According to r²SCAN, the (010) surface of Ag5Cu (Cm) (7.1 Å film) (remark: doubtful) has a density of states within about 0.2 eV of the Fermi level of 0.275 states/eV per atom.

According to HISS, Ga-site Ge in Nb$_{6}$CrGa$_{2}$ (P31m) (1-in-6 replacement) has a density of states within about 0.4 eV of the Fermi level of 0.622 states/eV per atom.